DFT results

According to optPBE-vdW, a thin film exposing the (100) face of Ir2CoZn (approximately 9 Å thick, with Ni on the outermost Co sites) has a calculated band gap of 0.00 eV.
According to hybrid DFT (HSE06), the (100) surface of RuPtNi2 in I-4m2 (5.4 Å film) has an average DOS within approximately ±0.2 eV of the Fermi level of 0.799 states/eV per atom.
At the SOGGA level, the (100) surface of CoTi2Ge2 in P4/mbm (slab thickness = 6.1 Å) shows a work function φ of 4.07 eV.
According to rev-vdW-DF2, the V_{Hf} (q = 0) defect (8-fold site) in Hf4MoPd3 in P4/mmm (32 atoms/cell) has an average DOS within approximately ±0.4 eV of the Fermi level of 0.799 states/eV per atom.
At the WC level, the (100) surface of Ba8La in I4/mmm (slab thickness = 12.6 Å) shows an average DOS within approximately ±0.2 eV of the Fermi level of 1.309 states/eV per atom.
At the PET-OMat-S (machine-learned potential) level, a neutral Mg vacancy (site 3 of 3) in SrMg6Sn2 in P4/mmm (36-atom cell, from the pure elements) shows a ΔE_f of 0.72 eV.
At the hybrid DFT (HSE06) level, the (110) surface of KAs2 in C2/m (13.7 Å film) shows a mean NN distance of 2.717 Å, a distance between the top and bottom atomic planes of the slab of 13.49 Å and a minimum nearest-neighbour distance of 2.254 Å.
At the DFT (r2SCAN) level, Nb5Au in P-1 shows a lattice parameter a of 3.465 Å, a lattice parameter b of 5.397 Å, a unit-cell parameter c of 6.389 Å, a calculated density of 10.21 g/cc, a mean NN distance of 2.837 Å and an average distance from Au to its 14 nearest neighbors of 3.058 Å.
According to hybrid DFT (HSE06), the (0001) surface of Co2AuSn4 in R-3m (slab thickness = 9.0 Å) has a calculated band gap of 0.00 eV.
According to HISS, a (001) film of AuBiO2 (about 12 Å thick (on the ordered crystal's own axes), with As for the outermost Bi) has a calculated min. direct gap of 2.974 eV.
At the DFT-PBEsol level, the Si_{As} defect (site 1 of 2) in In3Ga3P4As2 in P1 (1-in-6 replacement) shows a calculated energy separation between the highest filled and lowest empty states of 0.000 eV.
According to PET-OMat-S (machine-learned potential), the S_{Se} defect in AgCuIn2Se4 in I-42m (1-in-16 replacement) has a substitution energy of -0.04 eV.
At the DFT (r2SCAN) level, the (001) surface of MoSi2 in Pnma (slab thickness = 16.7 Å) shows a mean NN distance of 2.489 Å, a distance between the top and bottom atomic planes of the slab of 15.25 Å and a minimum nearest-neighbour distance of 2.420 Å.
At the r²SCAN+SOC level, P substituting for C (next to 6 Ti) in Zr2WTi2C5 in R-3m (1 in 20) (remark: doubtful: it includes the strain energy of another functional's geometry) shows a substitution energy of 0.44 eV.
According to PET-OMat-S (machine-learned potential), Ag8P in I4/mmm has a Hill-averaged shear modulus G_H of 15.01 GPa, a VRH Young's modulus of 42.58 GPa, an elastic constant C11 of 116.5 GPa, an elastic constant C12 of 60.09 GPa, an elastic constant C13 of 84.32 GPa and an elastic constant C33 of 90.62 GPa.
At the DFT (LDA) level, a neutral Ga vacancy (site 2 of 7) in InGa7TeSe7 in P3m1 (48-atom cell) (remark: doubtful: the moment doesn't fit the electron count, so bands are partly filled on this k-mesh) shows a net spin magnetisation per cell of 0.707 Bohr magnetons and a maximum atom-resolved spin moment of 0.193 Bohr magnetons.
At the r²SCAN+SOC level, the (0001) surface of Hf6In2N in P-3m1 (10.2 Å film) shows a specific surface energy of 1.88 J/m^2.
According to r²SCAN+D4, the (11-20) surface of ordered In0.75Al0.25P in R-3m (slab thickness = 7.6 Å) has an average DOS within approximately ±0.2 eV of the Fermi level of 0.370 states/eV per atom.
According to SCAN+rVV10, cubic spinel CdIn2O4 has a formation energy from the elements of -1.74 eV atom⁻¹.
According to hybrid DFT (HSE06), the Bi_{Sb} defect (site 2 of 4) in ordered AlAs0.375Sb0.625 in Pm (1-in-20 replacement) has a substitution energy of 0.58 eV.
At the DFT-PBEsol level, the Sb_{Mo} defect (site 2 of 3) in TaMo3Se6Te2 in P3m1 (1-in-9 replacement) shows an average DOS within approximately ±0.4 eV of the Fermi level of 0.340 states/eV per atom and a maximum atom-resolved spin moment of 0.000 Bohr magnetons.
At the DFT-PBEsol level, CsYZnSe3 in Cmcm shows a calculated maximum bandgap in the neighbourhood of the Fermi energy of 2.057 eV and a calculated energy separation between the highest filled and lowest empty states of 2.057 eV. In experiments on CsYZnSe3 (Cmcm), the optical gap is 2.41 eV (orthorhombic, (010) face).
According to PBEsol+DMFT, the Ti_{Cd} defect in CdSiP2 in I-42d (1-in-10 replacement) has a largest lasting magnetic moment of any d shell in the paramagnetic regime of 1.835 Bohr magnetons and a maximum instantaneous local moment of a d shell of 2.125 Bohr magnetons.
According to DFT-PBEsol, the Cl_{C} defect in TaMo3C2N2 in P-6m2 (1-in-8 replacement) has a substitution energy of 1.98 eV.